Simulation summary

crystal  space group  case  theory  remark  result
low-density amorphous structure of InGaZnO4 at 5.53 grams per cubic centimetre  -  O atom (neighbours Ga at 1.80 Å (which has 3 O), Ga at 1.96 Å (4 O), Zn at 2.13 Å (5 O); 2.98 Å from the defect) at an O vacancy holding one H (charge -1; as H on metal; the missing O was bonded to 2 In, 1 Ga and 1 Zn; nearest metals Zn at 1.9 Å, Ga at 2.0 Å, In at 2.6 Å, In at 2.8 Å and Ga at 3.2 Å)  HSE06 ΔSCF on r²SCAN geometries  not checked against measurements; a learned potential made the glass; metals trap two of the electrons, and in HSE06 such forms are almost never as stable as charge +1; without the cell's charged background, about 0.2 eV higher per unit of positive charge  O 1s core-level shift (CLS) from the mean O binding energy in the pristine film -0.36 eV
Al2O3/Al0.25Ga0.75N(0001) stack  -  O atom (bonded to 2 Al at 1.71 to 1.72 Å with an angle of 141°; 5.7 Å from the defect's centre; 1.5 Å into the amorphous Al2O3 from the interface at the N face (000-1) of Al0.25Ga0.75N) at an O vacancy (charge 0; 2.9 Å into the amorphous Al2O3 from the interface at the N face (000-1) of Al0.25Ga0.75N) in a stack  PBEsol ΔSCF on HSE06 geometries  atoms' shifts narrowly missed their lab check; one small model of the interface; the glass has partly ordered  XPS binding-energy shift of O 1s from the same atom's defect-free value -0.03 eV; O 1s chemical shift due to initial-state effects, relative to the same atom in the defect-free system -0.04 eV; final-state contribution to the O 1s core-level shift relative to the same atom without the defect 0.01 eV
amorphous In-Ga-Zn oxide (In:Ga:Zn = 3:1:2)  -  O atom (neighbours Zn at 2.02 Å (which has 4 O), In at 2.10 Å (5 O), In at 2.17 Å (5 O), Zn at 2.39 Å (5 O)), defect-free, quenched sample 5  HSE06 ΔSCF on r²SCAN geometries  not checked against measurements; a learned potential made the glass  O 1s core-level shift (CLS) from the mean O binding energy in the pristine film -0.60 eV
amorphous HfO2 on an amorphous InGaZnO4 substrate  -  O atom (bonded to 2 Zn at 1.85 to 1.89 Å and 1 In at 2.01 Å; 2.8 Å from the defect's centre; 0.2 Å into the amorphous InGaZnO4 from the interface) at an O vacancy with added F (charge +1; 2.6 Å into the amorphous InGaZnO4 from the interface) in a stack  PBEsol ΔSCF on HSE06 geometries  atoms' shifts narrowly missed their lab check; one small model of the interface; includes a wider rearrangement of the stack  XPS binding-energy shift of O 1s from the same atom's defect-free value 0.48 eV; O 1s chemical shift due to initial-state effects, relative to the same atom in the defect-free system 0.42 eV; final-state contribution to the O 1s core-level shift relative to the same atom without the defect 0.06 eV
Si(001)–SiO2 interface model 3  -  O atom (bonded to 2 Si at 1.62 to 1.65 Å with an angle of 149°; 1.6 Å from the defect's centre; 0.3 Å into the Si from the interface) at a regular Si-Si bond with added 2 F (charge 0; 0.6 Å into the Si from the interface) in a stack  PBEsol ΔSCF on HSE06 geometries  atoms' shifts narrowly missed their lab check; one small model of the interface; atoms move off their sites; includes this model's interface dipole  O 1s XPS peak shift toward higher binding energy from the average position inside the amorphous SiO2 before the defect is introduced -0.81 eV; initial-state (IS) core-level shift ΔEIS of O 1s, with the mean binding energy inside the defect-free amorphous SiO2 taken as zero 0.31 eV; final-state shift ΔEFS(O 1s) vs. the mean line inside a-SiO2 without the defect -1.12 eV
amorphous In-Ga-Zn-O (In:Ga:Zn = 2:1:1)  -  O atom (neighbours Ga at 1.94 Å (which has 5 O), Zn at 2.00 Å (5 O), In at 2.10 Å (5 O)), non-defective cell, melt-quench realization 1  r²SCAN ΔSCF  not checked against measurements; a learned potential made the glass  O 1s core-level shift (CLS) from the mean O binding energy in the pristine film 0.23 eV
1L MoS2 covered by amorphous HfO2  -  O atom (bonded to 3 Hf at 2.05 to 2.29 Å; 6.2 Å into the amorphous HfO2 from the interface) in a stack  HSE06 ΔSCF on HSE06+D3(BJ) geometries  atoms' shifts narrowly missed their lab check; one small model of the interface  O 1s XPS peak shift towards higher binding energy from the average position inside the amorphous HfO2 -0.33 eV
Cu(111) (clean surface)  -  O atom (bonded to S, and to Cu of the surface) of intact adsorbed SO2, coverage 1.14 × 10¹⁴ cm⁻²  r²SCAN ΔSCF on r²SCAN+rVV10 geometries  not checked against measurements  O 1s binding energy plus the adsorbate-free surface's work function minus the 1s binding energy of O bonded to S in gaseous SO2 -4.87 eV; O 1s initial-state shift vs. S-bound O in SO2(g), adsorbate-free surface work function added -0.80 eV; final-state component ΔE_final of the O 1s shift from O bonded to S in SO2 gas, after addition of the work function of the surface without adsorbate -4.07 eV
chlorine-passivated Si(100)-2×1 surface with a single Cl on every dimer atom  -  O atom (in C3H6O2; bonded to C, and to Si of the surface) of reacted EtCOOH (inserted into a surface Si-Si bond), coverage 0.85 × 10¹⁴ cm⁻²  r²SCAN ΔSCF on r²SCAN+rVV10 geometries  not checked against measurements; other products may be lower  core-level O 1s binding-energy shift (relative to O bonded to C in gaseous EtCOOH) -0.86 eV; initial-state part of the O 1s shift (relative to O bonded to C in gaseous EtCOOH) 1.83 eV; final-state (screening) part of the O 1s shift (relative to O bonded to C in gaseous EtCOOH) -2.69 eV
amorphous SiO2 with a monoclinic HfO2(001) overlayer  -  O atom (bonded to 1 H at 0.97 Å and 2 Si at 1.74 to 1.75 Å; bonded to the added H; 6.3 Å into the amorphous SiO2 from the interface) at interstitial H (charge +1; 6.7 Å into the amorphous SiO2 from the interface) in a stack  r²SCAN ΔSCF on HSE06 geometries  atoms' shifts narrowly missed their lab check; one small model of the interface; includes this model's interface dipole  O 1s core-level shift relative to the mean binding energy inside the defect-free monoclinic HfO2 5.91 eV
amorphous In-Ga mixed oxide with a molar In-to-Ga ratio of 1:1  -  O atom (of a hydroxyl; neighbours In at 2.18 Å (which has 6 O), In at 2.19 Å (6 O); H at 0.981 Å; 0.98 Å from the defect) at interstitial H (charge +1; as a hydroxyl; nearest metals In at 2.7 Å, In at 2.7 Å, In at 2.7 Å, Ga at 3.0 Å and In at 3.3 Å)  LAK ΔSCF on r²SCAN geometries  a learned potential made the glass; without the cell's charged background, about 0.2 eV higher per unit of positive charge  O 1s core-level shift (CLS) from the mean O binding energy in the pristine film 0.91 eV
cubic Y2O3  Ia-3  Sb on Y's site, charge 0, on the Y site with 6 O at 2.28 Å, atom: O with 3 Y at 2.17 to 2.26 Å and 1 Sb at 2.52 Å, 2.5 Å from the defect  r²SCAN ΔSCF  such values missed their lab check  O 1s binding energy shift with respect to the pristine bulk -0.42 eV; initial-state contribution to the O 1s core-level shift relative to the perfect crystal -0.20 eV; screening contribution to the O 1s binding-energy shift with respect to the pristine crystal -0.22 eV
amorphous Ga2O3  -  O atom (neighbours Ga at 1.82 Å (which has 5 O), Ga at 1.84 Å (4 O), Ga at 1.89 Å (4 O); 3.07 Å from the defect) at an O vacancy (charge +2; the missing O was bonded to 3 Ga; nearest metals Ga at 2.2 Å, Ga at 2.4 Å, Ga at 2.7 Å, Ga at 3.4 Å and Ga at 3.5 Å)  LAK ΔSCF on r²SCAN geometries  not checked against measurements; a learned potential made the glass; without the cell's charged background, about 0.2 eV higher per unit of positive charge  O 1s core-level shift (CLS) from the mean O binding energy in the pristine film 0.38 eV
amorphous Ga-Zn mixed oxide with a molar Ga-to-Zn ratio of 5:1  -  O atom (neighbours Ga at 1.84 Å (which has 3 O), Ga at 1.86 Å (4 O), Zn at 1.87 Å (4 O); 2.96 Å from the defect) at an O vacancy (charge 0; the missing O was bonded to 3 Ga; nearest metals Ga at 1.5 Å, Ga at 1.6 Å, Ga at 2.2 Å, Ga at 3.4 Å and Ga at 3.7 Å)  HSE06 ΔSCF on r²SCAN geometries  not checked against measurements; a learned potential made the glass  O 1s core-level shift (CLS) from the mean O binding energy in the pristine film -0.06 eV
amorphous Al2O3 on β-Ga2O3(-201)  -  O atom (bonded to 3 Al at 1.78 to 1.84 Å; 4.6 Å from the defect's centre; 3.6 Å into the amorphous Al2O3 from the interface) at an O vacancy (charge +2; 5.4 Å into the amorphous Al2O3 from the interface) in a stack  PBEsol ΔSCF on HSE06 geometries  atoms' shifts narrowly missed their lab check; one small model of the interface; the glass has partly ordered; includes a wider rearrangement of the stack; atoms move off their sites  XPS binding-energy shift of O 1s from the same atom's defect-free value 1.30 eV; O 1s chemical shift due to initial-state effects, relative to the same atom in the defect-free system 1.24 eV; final-state contribution to the O 1s core-level shift relative to the same atom without the defect 0.06 eV
HfO2 on Si(001) with an interfacial SiO2 layer  -  O atom (bonded to 2 Si at 1.60 to 1.73 Å with an angle of 159°; 3.3 Å from the defect's centre; at the Si/SiO2 interface at the channel's upper face) at interstitial H (charge -1; 0.4 Å into the Si from the Si/SiO2 interface at the channel's upper face) in a stack  r²SCAN ΔSCF on HSE06 geometries  atoms' shifts narrowly missed their lab check; one small model of the interface  O 1s XPS chemical shift from the mean line inside the amorphous SiO2 on the top face of the channel in the defect-free stack -2.27 eV